Simulation summary

When YRhO$_{3}$ (121) (Pnma) is calculated with r2SCAN meta-GGA, the surface energy per unit area is 1.79 J m⁻².

When MgTlAs (0001) (R$\bar{3}$m) is calculated with optB86b-vdW, the surface energy per unit area is 0.19 J m⁻².

When TaNb$_{6}$In (201) (Pm$\bar{3}$) is calculated with r2SCAN meta-GGA, the surface energy per unit area is 2.37 J m⁻².

When C40 titanium disilicide (10$\bar{1}$1) is calculated with r2SCAN meta-GGA, the surface energy per unit area is 1.60 J m⁻².

When Sr$_{7}$CaTa$_{16}$O$_{48}$ (20$\bar{1}$) (Cm) is calculated with r2SCAN meta-GGA, the surface energy per unit area is 1.11 J m⁻².

We ran r2SCAN+rVV10 on AgPS (100) (I$\bar{4}$) and found that its surface energy per unit area is 0.28 J m⁻².

When Hf$_{3}$Te$_{4}$ (101) (C2/m) is calculated with r2SCAN meta-GGA, the surface energy per unit area is 0.23 J m⁻².

We ran r2SCAN meta-GGA on U$_{2}$Al (201) (C2/m) and found that its surface energy per unit area is 1.39 J m⁻².